Computed values

Compound	Space group	Method	ΔEf [eV per atom]
hexagonal manganese palladium germanide (MnPdGe)	P-62m, hexagonal	r2SCAN meta-GGA	-0.40
orthorhombic yttrium aluminum telluride (YAlTe3)	Pnma, orthorhombic	r2SCAN meta-GGA	-1.01